First-principles data

DFT (r2SCAN) predicts that an O atom (bonded to 1 In and 2 Zn at 1.87 to 2.02 Å) in a-InGaZnO$_4$ at a low density of 5.24 g/cm³ (defect-free, quenched sample 7) (remark: such values missed their lab check; a learned potential made the glass) has a C_Q(¹⁷O) of 4.68 MHz and an electric-field-gradient (EFG) asymmetry η of 0.77.